Q: What does LAK on r²SCAN geometries give for an H atom (neighbours Ga at 1.62 Å (which has 3 O), In at 2.01 Å (5 O); nearest O at 2.75 and 2.76 Å) at an O vacancy holding one H (charge +1; as H on metal; the missing O was bonded to 1 In and 2 Ga; nearest metals Ga at 1.7 Å, In at 2.2 Å, Ga at 2.4 Å, Ga at 2.7 Å and Ga at 3.5 Å) in amorphous indium gallium oxide with an atomic In:Ga ratio of 3:1 (remark: such values missed their lab check, which had only other elements; a learned potential made the glass)?
A: The C_Q (e²qQ/h) of ²H is 0.070 MHz and the quadrupolar asymmetry is 0.35.